DFT results

Formula	Symmetry	Functional	Remark	Result
RuRhAl2	P4/mmm	r²SCAN	-	intensity reflection coefficient at 450 nm 42 %; intensity reflection coefficient at 550 nm 42 %; intensity reflection coefficient at 633 nm 44 %; intensity reflection coefficient at 650 nm 45 %
tetragonal Pt₂SnSr₅	I4/mcm	r²SCAN	-	intensity reflection coefficient at 450 nm 42 %; intensity reflection coefficient at 550 nm 46 %; intensity reflection coefficient at 633 nm 47 %; intensity reflection coefficient at 650 nm 47 %
monoclinic Eu₂H₁₀Mg₃	C2/m	r²SCAN	-	elastic constant C46 3.0 GPa
monoclinic AlRbTe₄Th	P2₁/m	r2SCAN+rVV10	-	theoretical smallest direct band-gap energy Eg,dir 1.58 eV; theoretical band-gap energy (incl. SOC) 1.19 eV
Ba3Sc4O9	R-3	r²SCAN	-	splitting of the top two valence bands 0.01 eV
rhombohedral Ba₃S₈Ta₂	R3̄m	r2SCAN+rVV10	-	shear modulus G 17.3 GPa; Young's modulus (Y) 45.8 GPa; Poisson's ratio σ 0.32; mass per unit volume 4.73 g/cc; B 41.8 GPa; universal anisotropy index A^U 0.47
orthorhombic CuMgO₂	Cmme	r²SCAN	-	ratio of bulk modulus to shear modulus 1.80; compressional wave velocity 7.29 km/s; sound velocity vT (shear mode) 4.12 km/s; mean acoustic wave velocity 4.58 km/s; Debye temp. 645 K; κL,min 1.9 W m⁻¹ K⁻¹
BaSrSi4O4N4	P1	r²SCAN	-	avg. Bader charge (Ba) 1.62 e; avg. Bader charge (Sr) 1.66 e; avg. Bader charge (Si) 3.23 e; avg. Bader charge (O) -1.63 e; avg. Bader charge (N) -2.42 e
monoclinic C₅NiRh₂Sr₄	C2/m	r²SCAN	-	average volume of strontium atoms by Bader partitioning 19.2 Å³; average volume of nickel atoms by Bader partitioning 18.6 Å³; average volume of rhodium atoms by Bader partitioning 25.7 Å³; average volume of carbon atoms by Bader partitioning 15.3 Å³
tetragonal Ba₂F₈La	I4/mmm	r²SCAN	-	formation energy -3.88 eV/atom
triclinic C₁₀H₆N₆O₃	P1̄	r2SCAN+rVV10	-	elastic constant C11 30.2 GPa; elastic constant C12 12.6 GPa; elastic constant C13 8.7 GPa; elastic constant C22 17.1 GPa; elastic constant C23 12.4 GPa; elastic constant C33 21.9 GPa
hexagonal Bi₂Ca₂Sn	P6₃/mmc	r2SCAN+rVV10	-	wavelength of the dip in R(λ) 440 nm; minimum reflectance of the dip 45 %
rhombohedral AcI₆Li₂Rb	R3̄	r2SCAN+rVV10	-	Vzz at the Rb nucleus -2.43 ×10²¹ V/m²; asymmetry parameter η of the Rb EFG tensor 0.00; Rb NQCC (absolute value) 7.83 MHz; highest pure quadrupole resonance frequency of rubidium 3.92 MHz; Vzz at the Li nucleus 0.00 ×10²¹ V/m²; Vzz at the Ac nucleus 6.25 ×10²¹ V/m²
Hf8C3N4	C2/m	r²SCAN	metallic, and in good metals electrons carry most of the heat	ratio of bulk modulus to shear modulus 1.41; compressional wave velocity 6.01 km/s; sound velocity vT (shear mode) 3.63 km/s; mean acoustic wave velocity 4.01 km/s; Debye temp. 511 K; κL,min 1.4 W m⁻¹ K⁻¹
SrAu10Zn2	Fmmm	r²SCAN	-	bare intraband plasma frequency ħω_p 5.14 eV; unscreened plasma energy (minimum over polarisation directions) 4.88 eV; plasmonic FOM (−Re ε/Im ε) at 633 nm 1.3; solar absorptivity of the opaque material 27 %; visible light transmission (VLT) through a 10 nm film 34 %; width of the photon-energy range with hyperbolic dispersion 0.00 eV
rocksalt LaO	Fm3̄m	r²SCAN	-	ε2^inter(3 eV) 1.9; ε2^inter(5 eV) 0.71
triclinic C₁₇H₉Cl₂NO₃Zn	P1̄	r2SCAN with spin–orbit coupling	-	energy separation of the spin-split valence bands 0.00 meV; valence-band linear Rashba/Dresselhaus spin-splitting coefficient 0.00 eV Å; CB spin splitting 0.00 meV; spin-splitting parameter α of the conduction band 0.00 eV Å
CdThF6	Fm-3m	r²SCAN	-	r²SCAN bandgap excluding SOC 6.25 eV
triclinic GeSe₆SiTl₄	P1	r2SCAN with spin–orbit coupling	-	energy separation of the spin-split valence bands 5 meV; CB spin splitting 33 meV
rhombohedral HMgPSr	R3̄m	r²SCAN	-	Vzz at the Sr nucleus -1.95 ×10²¹ V/m²; asymmetry parameter η of the Sr EFG tensor 0.00; Sr NQCC (absolute value) 14.4 MHz; highest pure quadrupole resonance frequency of strontium 2.40 MHz; Vzz at the Mg nucleus 0.38 ×10²¹ V/m²; asymmetry parameter η of the Mg EFG tensor 0.00
monoclinic Ba₂PtSn	P2₁/m	r²SCAN	-	formation energy -0.82 eV/atom
cubic MoZn₃	Pm3̄m	r²SCAN	-	Vzz at the Mo nucleus 0.00 ×10²¹ V/m²; Vzz at the Zn nucleus 7.36 ×10²¹ V/m²; asymmetry parameter η of the Zn EFG tensor 0.00; Zn NQCC (absolute value) 21.7 MHz; highest pure quadrupole resonance frequency of zinc 6.52 MHz
TlCuScF6	C2	r2SCAN+U	-	E_hull 52 meV atom⁻¹; mass per unit volume 4.60 g/cc; formation energy with SOC -2.907 eV/atom
Ba10Ta10O21N9	Pmmm	r²SCAN	-	5d-projected local density of states at the Fermi level per eV per barium atom 0.014; 5d-projected local density of states at the Fermi level per eV per tantalum atom 0.32; 2p-projected local density of states at the Fermi level per eV per oxygen atom 0.007; 2p-projected local density of states at the Fermi level per eV per nitrogen atom 0.002
orthorhombic AsCV₃	Cmcm	r²SCAN	-	intensity reflection coefficient at 450 nm 49 %; intensity reflection coefficient at 550 nm 57 %; intensity reflection coefficient at 633 nm 59 %; intensity reflection coefficient at 650 nm 60 %
monoclinic Pt₈Rh₂Zn	C2/m	r²SCAN	-	bulk modulus 249 GPa
monoclinic CuPtSe₃	C2/m	r²SCAN	-	density of states at the Fermi level 0.56 per eV per atom
monoclinic Mg₂Pd₃Y₂	C2/m	r²SCAN	-	shear modulus G 25.3 GPa; Young's modulus (Y) 68.4 GPa; Poisson's ratio σ 0.35; mass per unit volume 6.20 g/cc; B 74.5 GPa; universal anisotropy index A^U 1.4
monoclinic Br₆FrMo	C2/c	r2SCAN+U+rVV10	-	average volume of francium atoms by Bader partitioning 39.8 Å³; average volume of molybdenum atoms by Bader partitioning 13.0 Å³; average volume of bromine atoms by Bader partitioning 34.4 Å³
MgZn3F8	Cm	r²SCAN	-	bulk modulus 90 GPa
Ca2Co2O5	Pbcm	HSE	-	theoretical energy gap for one spin direction 3.64 eV
tetragonal Cl₄F₂Rb₃Ti	I4/mmm	r2SCAN+U+rVV10	-	effective mass of electrons 16.00 m_0